Computed values

At the r2SCAN+U+rVV10 level, monoclinic ordered Rb₁.₅Na₀.₅FeCl₄ (C2/m) shows a mean Bader charge (Rb) of 0.88 e, a mean Bader charge (Na) of 0.88 e, a mean Bader charge (Fe) of 1.31 e and a mean Bader charge (Cl) of -0.77 e.